Calculated properties

According to r2SCAN, the vacancy–arsenic complex (V$_\text{O}$–As$_\text{Si}$) in alpha-quartz SiO$_2$ (charge state -1) has a mean Bader charge per atom for 2 Si atoms lying 3.9 Å from the defect center of 3.21 e and a q$_{Bader}$(O) for one atom 4.9 Å from the defect center of -1.62 e.